Crystal, System, Theory, Remark, Defect charge transition energy (+4/+3) above the valence band edge of orthorhombic HfO2 [eV]
an O vacancy with added N near the interface of orthorhombic HfO2(100) on amorphous SiO2, 0.7 Å into the orthorhombic HfO2 from interface 1, r²SCAN, one site in one model; a metastable level in HSE06; the defect moves or rebonds away from this site; includes a wider rearrangement of the stack; a nearby site is lower; a lower state of another sort isn't counted; the same calculation in HSE06 missed its lab check, 0.55